Simulation summary

formula	space group	functional	remark	formation energy [eV/atom]
AlInPd2	Fm-3m	SevenNet-0 (machine-learned potential)	-	-0.65
Ga3Zn3Hf	R-3m	MS1	doubtful: it includes the strain energy of another functional's geometry	-0.20
Cs6OS2	P-3m1	r²SCAN	-	-1.17
LaYPdZn	Amm2	GGA-PBEsol	-	-0.53